crystal, symmetry, case, theory, remark, result
CH2C(O)CHCCHC* → CCHCCHCO* + CH2* on Ir(111), -, -, harmonic transition-state theory on optB88-vdW//rev-vdW-DF2, the same calculation in rev-vdW-DF2 missed its lab check on barriers, "lg(k_fwd/s⁻¹) at 200 °C 1.1; lg(k_fwd/s⁻¹) at 300 °C 3.4; lg(k_fwd/s⁻¹) at 400 °C 4.9; log10 of the reverse rate coefficient in s⁻¹ per surface site at 300 °C, for unit coverages of the reacting species 3.4"
zinc-blende aluminum phosphide, "F-43m, no. 216", "point defect Sn_P, q = -1, no scattering by free electrons or holes", PBEsol (partly with r2SCAN force constants) + T-matrix and Boltzmann transport, the same calculation in r2SCAN missed its lab check on dopants that give free carriers; the defect's scattering is probably a little low, critical defect density n_c for a 10% loss of lattice thermal conductivity (LTC) at 300 K 2.1e+18 per cm³; critical defect density n_c for a 50% loss of lattice thermal conductivity (LTC) at 300 K 6.7e+19 per cm³
"Ir_2 on H-terminated Si(100)-(2×1), one H per dimer atom", -, "lowest-energy structure found, surface reactions included", rev-vdW-DF2, "the same calculation in r2SCAN+rVV10 missed its lab check; it reacts with the surface, and a lower structure may well be missing", energy released per atom when isolated adatoms aggregate into the cluster (positive if exothermic) 0.23 eV; energy per atom relative to the bulk metal 1.61 eV; cluster binding energy per atom with respect to atoms in vacuum (> 0 if bound) 6.10 eV
"Hf-doped InGaZnO4 (R3m, 6.25% of In sites, 7.7×10²⁰ cm⁻³)", -, "crystal with Ga and Zn in separate layers, periodic array of neutral dopants, at the undoped r2SCAN lattice, site symmetry 3m, no spin-orbit coupling", LAK on r2SCAN geometries, "not checked against measurements; another form is close in energy, and other methods may prefer it", E_V(doped) − E_V(undoped) with the host cores aligned 0.004 eV; band-unfolding weight of the VBM state 99 %; projection of the VBM state onto Hf 0.0 %; host-core-aligned shift of the conduction band minimum (CBM) with doping 0.029 eV; remaining spectral weight at the bottom of the conduction band 99 %; Hf contribution to the conduction band minimum 0.7 %